Computed values

Formula; Case; Functional; Remark; Result
wurtzite AlN with In on 33.3% of the cation sites; (0001) film at -1% biaxial strain, one quasi-random Al32In16N48 cell; HSE06 on r²SCAN+rVV10 geometries; this method missed its lab check; calculated band-gap energy (counting any defect levels) 3.2 eV
reaction Ru(acac)3(g) + [Al(N(CH3)2)3]2(g) → Ru(s) + 2 Al(N(CH3)2)2(acac)(g) + Hacac(g) + 2 CH3NCH2(g) + 1/2 H2(g); Hacac: acetylacetone (enol), acac: acetylacetonate; r²SCAN+rVV10//rev-vdW-DF2; this method missed its lab check, putting depositions too far uphill; "ΔE_rxn (electronic) 0.54 eV; Gibbs free energy change at 200 °C for gaseous reactants and products each at 1 bar -2.82 eV; Gibbs free energy change at 300 °C for gaseous reactants and products each at 1 bar -3.43 eV; Gibbs free energy change at 400 °C for gaseous reactants and products each at 1 bar -4.05 eV"
pristine Cu(111); ordered monolayer of the carboxylic acid C13H26O2 (R-COOH → RCOO* + ½ H2, R = dodecyl), Γ = 5.21 molecules nm⁻², 2/cell; BEEF-vdW on rev-vdW-DF2 geometries; "this kind of calculation missed its lab check; such changes were mostly too negative"; work function change upon coating -0.86 eV
P-4m2 phase of Si3Ge in which arsenic substitutes for 12.5% of the germanium atoms (1.5×10²¹ dopants per cm³); neutral dopants arranged periodically in an ordered alloy, fixed undoped r2SCAN cell, without spin-orbit interaction; HSE06 on r²SCAN geometries; this method missed its lab check; "c-axis electron conductivity mass of the pristine host under equivalent rigid-band n-type doping 0.470 m0; Drude effective mass transverse to the c axis of the dopant-free host with the same number of electrons in rigid bands 0.435 m0"
Al in place of one Mo atom 0.6 Å below the Si-terminated Mo3Si(110) surface; -; rev-vdW-DF2; -; "height h of Al above the top atoms of the bare surface -0.53 Å; off-site relaxation distance of aluminum 0.14 Å; shortest Al–Si distance 2.62 Å; shortest Al–Mo distance 2.64 Å; Bader charge on Al 1.42 e; Δr_max (host atoms) 0.06 Å"
gaseous MgFCl; name: chlorofluoromagnesium; ωB97M-V without VV10//ωB97X-D3(BJ); not checked against measurements; mean electronic polarisability at zero frequency 4.98 Å^3
AlN (wurtzite), In content 8.33% and Y content 8.33% of cation sites; zero pressure, one Al40In4Y4N48 SQS; HSE06; the same calculation in r2SCAN+rVV10 missed its lab check; "high-frequency dielectric constant perpendicular to the c axis 4.52; high-frequency dielectric constant parallel to the c axis 4.68"
(2×1)-reconstructed Si(100) with one H on every dimer atom after H→I exchange of 6.8 per nm²; reaction H(surface) + HI(g) → I(surface) + H2(g), cell area 1.18 nm²; r²SCAN+rVV10; this method missed its lab check on metals; "mean energy of reaction for building up this coverage from zero -0.80 eV; ΔE_r averaged over the coverage interval starting at 5.1 nm⁻² and ending at this coverage -0.52 eV"
polar orthorhombic ZrO2 (Pca2₁) with N on 3.12% of anion sites, charge-compensated by vacancies on 1.56% of O sites; (111)-oriented film, -2% biaxial strain, Zr32O61N2 supercell; r2SCAN; not checked against measurements; "⟨ε^S⟩, static relative permittivity 25.1; κ along the surface normal of the film (static, fixed strain) 26.6; mean optical dielectric constant 5.12; low-frequency dielectric constant along [100], the long axis, at constant strain 21.1; constant-strain static dielectric constant, b-axis component 25.5; static relative permittivity ε_r along the polar c-axis at constant strain 28.7"
gas-phase reaction [Ti(OH)4]2 → 2 Ti(OH)4; -; a collision-limit estimate on CCSD(T)//PBE0-D3(BJ); not checked against measurements; "log10 of the upper-bound first-order rate constant (s⁻¹) in the high-pressure limit at 200 °C 7.9; log10 of the upper-bound first-order rate constant (s⁻¹) in the high-pressure limit at 300 °C 10.0; log10 of the upper-bound first-order rate constant (s⁻¹) in the high-pressure limit at 400 °C 11.4"
pristine β-Si3N4(0001); "band of the symmetric Si-N stretch of N bonded to Hf and two Si (mixed with the skeletal bend at Si bonded to Cl, Hf and three N; one mode per cell) at the reacting site after the step HfCl4 → HfCl3* + Cl*, simulation cell of 1.5 nm²"; HSE06-D3(BJ); "such values missed their lab check in r2SCAN+rVV10; the product may have lower forms; less sure, as it couples to atoms that were held"; harmonic frequency ω 828 1/cm
interstitial O in amorphous In-Zn oxide (In:Zn = 1:3); at a site where it rests at charge 0 as a peroxide ion, with O bonded to Zn at 2.07 Å, In at 2.28 Å, In at 2.41 Å, and O bonded to Zn at 2.05 Å, Zn at 2.10 Å, In at 2.22 Å, Fermi level at the conduction band minimum, against ½O2; HSE06 (relaxed in HSE06); "a learned potential made the glass; not checked against measurements, and a related check on crystals missed; one site in one model"; "defect formation energy, q = -1 0.20 eV; defect formation energy, q = -2 -0.60 eV"